formula & space group & theory & wavelength at the reflectance minimum [nm] & dip reflectance [%] \\
\hline
Sc2MgPt2 & Immm & r2SCAN & 410 & 38 \\
tetragonal AlGaZn2Sr & I4mm, #107 & r2SCAN & 660 & 43 \\
YScCu2Ge2 & P-3m1 & r2SCAN & 400 & 36 \\
tetragonal Pd2MgTb2 & P4/mbm, #127 & r2SCAN & 440 & 47 \\
cubic AlZnScLa & F-43m, #216 & r2SCAN & 520 & 51 \\
tetragonal Ga2Cu2Zr & I4/mmm, #139 & r2SCAN & 460 & 39 \\
monoclinic Ir2La3Si4 & C2/m, #12 & r2SCAN & 570 & 41 \\
orthorhombic RhMg4Ca & Pmma, #51 & r2SCAN & 560 & 57 \\
hexagonal Zn5Ba3 & P63/mmc, #194 & r2SCAN & 490 & 36 \\
tetragonal Bi3La4Sr2O2 & I4/mmm, #139 & r2SCAN+rVV10 & 690 & 23 \\
orthorhombic GaFe5 & Cmmm, #65 & r2SCAN & 390 & 49 \\
cubic SnRu & Pm-3m, #221 & r2SCAN & 470 & 43 \\
hexagonal SnRhTm & P-62m, #189 & r2SCAN & 690 & 43 \\
tetragonal calcium diazenide & I4/mmm, #139 & r2SCAN & 530 & 45 \\
hexagonal AlPd2Mg3Y3 & P-62m, #189 & r2SCAN & 430 & 50 \\
cubic Pd4MgLa & F-43m, #216 & r2SCAN & 660 & 52 \\
hexagonal In4Ni2Y3 & P-6, #174 & r2SCAN & 460 & 50 \\
MgAg6Al2 & P42/mnm & r2SCAN & 420 & 64 \\
BaSr3Ni & I4mm & r2SCAN+rVV10 & 440 & 51 \\
tetragonal GaZnFe2 & P4/mmm, #123 & r2SCAN & 560 & 48 \\
orthorhombic Ir2Sc7Se2 & Imm2, #44 & r2SCAN & 440 & 34 \\
MoIr2Ge3 & Pmc21 & r2SCAN & 470 & 41 \\
orthorhombic SnBiAgSe4 & Imma, #74 & r2SCAN+rVV10 & 740 & 30 \\
orthorhombic CaSrSi2 & Amm2, #38 & r2SCAN & 740 & 28 \\
tetragonal Au3CuTi4 & P4mm, #99 & r2SCAN & 440 & 44 \\
Sc3RhGaAl2Si2 & Amm2 & r2SCAN & 520 & 45 \\
Mg6In5Bi & Immm & r2SCAN & 740 & 75 \\
Ti2Ni4Zn3 & C2/m & r2SCAN & 460 & 52 \\
PtV2S6 & C2/m & r2SCAN+rVV10 & 540 & 37 \\
tetragonal Cu4LaGeP2 & P4/nmm, #129 & r2SCAN & 740 & 42 \\
rhombohedral Al6PtDy2Si4 & R-3m, #166 & r2SCAN & 460 & 44 \\
monoclinic GaPd2Sc2 & C2/c, #15 & r2SCAN & 450 & 41 \\